Simulation summary

pair of neutral H and Nb atoms in vacuum, lowest electronic state found, classical scattering by the repulsive part of the potential, by centre-of-mass energy
functional: scalar-relativistic PBE0
remark: not checked against measurements
elastic momentum-transfer cross section Qm at 100 eV: 1.10 Å²
elastic momentum-transfer cross section Qm at 300 eV: 0.507 Å²
elastic momentum-transfer cross section Qm at 1000 eV: 0.168 Å²
elastic momentum-transfer cross section Qm at 3000 eV: 0.0531 Å²

pair of neutral C and Rb atoms in vacuum, lowest electronic state found, classical scattering by the repulsive part of the potential, by centre-of-mass energy
functional: scalar-relativistic Hartree-Fock
remark: not checked against measurements
elastic momentum-transfer cross section Qm at 100 eV: 2.64 Å²
elastic momentum-transfer cross section Qm at 300 eV: 1.47 Å²
elastic momentum-transfer cross section Qm at 1000 eV: 0.648 Å²
elastic momentum-transfer cross section Qm at 3000 eV: 0.275 Å²

pair of neutral Ni and La atoms in vacuum, lowest electronic state found, classical scattering by the repulsive part of the potential, by centre-of-mass energy
functional: scalar-relativistic ωB97M-V
remark: not checked against measurements
elastic momentum-transfer cross section Qm at 100 eV: 4.07 Å²
elastic momentum-transfer cross section Qm at 300 eV: 2.69 Å²
elastic momentum-transfer cross section Qm at 1000 eV: 1.55 Å²
elastic momentum-transfer cross section Qm at 3000 eV: 0.830 Å²

pair of neutral Cl and Hg atoms in vacuum, lowest electronic state found, classical scattering by the repulsive part of the potential, by centre-of-mass energy
functional: scalar-relativistic LDA
remark: not checked against measurements
elastic momentum-transfer cross section Qm at 100 eV: 4.31 Å²
elastic momentum-transfer cross section Qm at 300 eV: 2.69 Å²
elastic momentum-transfer cross section Qm at 1000 eV: 1.47 Å²
elastic momentum-transfer cross section Qm at 3000 eV: 0.756 Å²

pair of neutral In and Ir atoms in vacuum, lowest electronic state found, classical scattering by the repulsive part of the potential, by centre-of-mass energy
functional: scalar-relativistic CCSD(T)
remark: not checked against measurements
elastic momentum-transfer cross section Qm at 100 eV: 5.56 Å²
elastic momentum-transfer cross section Qm at 300 eV: 3.65 Å²

an isolated pair of neutral Be and Ca atoms, lowest electronic state found, classical scattering by the repulsive part of the potential, by centre-of-mass energy
functional: scalar-relativistic ωB97M-V
remark: not checked against measurements
elastic momentum-transfer cross section Qm at 100 eV: 1.95 Å²
elastic momentum-transfer cross section Qm at 300 eV: 0.926 Å²
elastic momentum-transfer cross section Qm at 1000 eV: 0.355 Å²
elastic momentum-transfer cross section Qm at 3000 eV: 0.128 Å²

pair of neutral Cr and Pd atoms in vacuum, lowest electronic state found, classical scattering by the repulsive part of the potential, by centre-of-mass energy
functional: scalar-relativistic r²SCAN
remark: not checked against measurements
elastic momentum-transfer cross section Qm at 100 eV: 3.83 Å²
elastic momentum-transfer cross section Qm at 300 eV: 2.43 Å²
elastic momentum-transfer cross section Qm at 1000 eV: 1.37 Å²
elastic momentum-transfer cross section Qm at 3000 eV: 0.724 Å²

pair of neutral Al and Sb atoms in vacuum, lowest electronic state found, classical scattering by the repulsive part of the potential, by centre-of-mass energy
functional: scalar-relativistic Hartree-Fock
remark: not checked against measurements
elastic momentum-transfer cross section Qm at 100 eV: 3.94 Å²
elastic momentum-transfer cross section Qm at 300 eV: 2.35 Å²
elastic momentum-transfer cross section Qm at 1000 eV: 1.20 Å²

Rb + Rb system (two neutral atoms in free space), lowest electronic state found, classical scattering by the repulsive part of the potential, by centre-of-mass energy
functional: scalar-relativistic Hartree-Fock
remark: not checked against measurements
elastic momentum-transfer cross section Qm at 100 eV: 5.55 Å²
elastic momentum-transfer cross section Qm at 300 eV: 3.14 Å²
elastic momentum-transfer cross section Qm at 1000 eV: 1.56 Å²
elastic momentum-transfer cross section Qm at 3000 eV: 0.816 Å²

an isolated pair of neutral Na and Cs atoms, lowest electronic state found, classical scattering by the repulsive part of the potential, by centre-of-mass energy
functional: scalar-relativistic LDA
remark: not checked against measurements
elastic momentum-transfer cross section Qm at 100 eV: 3.91 Å²
elastic momentum-transfer cross section Qm at 300 eV: 2.25 Å²
elastic momentum-transfer cross section Qm at 1000 eV: 1.13 Å²

pair of neutral O and Re atoms in vacuum, lowest electronic state found, classical scattering by the repulsive part of the potential, by centre-of-mass energy
functional: scalar-relativistic ωB97M-V
remark: not checked against measurements
elastic momentum-transfer cross section Qm at 100 eV: 2.72 Å²
elastic momentum-transfer cross section Qm at 300 eV: 1.73 Å²
elastic momentum-transfer cross section Qm at 1000 eV: 0.923 Å²
elastic momentum-transfer cross section Qm at 3000 eV: 0.450 Å²

pair of neutral Mg and Sc atoms in vacuum, lowest electronic state found, classical scattering by the repulsive part of the potential, by centre-of-mass energy
functional: scalar-relativistic LDA
remark: not checked against measurements
elastic momentum-transfer cross section Qm at 100 eV: 3.12 Å²
elastic momentum-transfer cross section Qm at 300 eV: 1.61 Å²
elastic momentum-transfer cross section Qm at 1000 eV: 0.720 Å²
elastic momentum-transfer cross section Qm at 3000 eV: 0.312 Å²

an isolated pair of neutral C and Au atoms, lowest electronic state found, classical scattering by the repulsive part of the potential, by centre-of-mass energy
functional: scalar-relativistic LDA
remark: not checked against measurements
elastic momentum-transfer cross section Qm at 100 eV: 2.66 Å²
elastic momentum-transfer cross section Qm at 300 eV: 1.64 Å²
elastic momentum-transfer cross section Qm at 1000 eV: 0.837 Å²
elastic momentum-transfer cross section Qm at 3000 eV: 0.391 Å²

an isolated pair of neutral C and Na atoms, lowest electronic state found, classical scattering by the repulsive part of the potential, by centre-of-mass energy
functional: scalar-relativistic LDA
remark: not checked against measurements
elastic momentum-transfer cross section Qm at 100 eV: 1.49 Å²
elastic momentum-transfer cross section Qm at 300 eV: 0.768 Å²
elastic momentum-transfer cross section Qm at 1000 eV: 0.312 Å²
elastic momentum-transfer cross section Qm at 3000 eV: 0.105 Å²

pair of neutral Si and Hg atoms in vacuum, lowest electronic state found, classical scattering by the repulsive part of the potential, by centre-of-mass energy
functional: scalar-relativistic r²SCAN
remark: not checked against measurements
elastic momentum-transfer cross section Qm at 100 eV: 4.11 Å²
elastic momentum-transfer cross section Qm at 300 eV: 2.57 Å²
elastic momentum-transfer cross section Qm at 1000 eV: 1.35 Å²
elastic momentum-transfer cross section Qm at 3000 eV: 0.679 Å²

pair of neutral Mg and Hf atoms in vacuum, lowest electronic state found, classical scattering by the repulsive part of the potential, by centre-of-mass energy
functional: scalar-relativistic r²SCAN
remark: not checked against measurements
elastic momentum-transfer cross section Qm at 100 eV: 3.81 Å²
elastic momentum-transfer cross section Qm at 300 eV: 2.21 Å²
elastic momentum-transfer cross section Qm at 1000 eV: 1.13 Å²
elastic momentum-transfer cross section Qm at 3000 eV: 0.567 Å²